Task: estimate the HSE06 result for the (100) surface of Ag2SiS3 (Cmc21) (11.4 Å film).
Answer: electron affinity (EA) 3.53 eV

Q: What does r²SCAN give for orthorhombic calcium metaplumbate(001) (t_film = 5.7 Å)?
A: The electron affinity (EA) is 4.16 eV.

Q: What does PBEsol give for the (010) surface of Rb2H2Te (C2/c) (11.8 Å film)?
A: The electron affinity (EA) is 1.24 eV.

Task: estimate the r²SCAN result for the (11-20) facet of HgBiAs (mercury bismuth arsenide) (P3m1) (t_film = 6.1 Å).
Answer: electron affinity (EA) 3.85 eV

Task: estimate the rVV10 result for a sheet of ordered Hf₀.₂₅Zr₀.₇₅S₂ (P2/m) (1 ML).
Answer: electron affinity (EA) 5.37 eV

Q: What does r²SCAN give for the (110) facet of CaInBr₃ (calcium indium bromide) (Cmcm) (t_film = 8.0 Å)?
A: The electron affinity (EA) is 2.68 eV.

Task: estimate the HISS result for a sheet of InGa₅Te₃Se₃ (Cm) (1 ML) (remark: doubtful).
Answer: electron affinity (EA) 3.26 eV

Task: estimate the mBEEF result for the (010) surface of AuGaTe3 (P-1) (6.4 Å film).
Answer: electron affinity (EA) 4.43 eV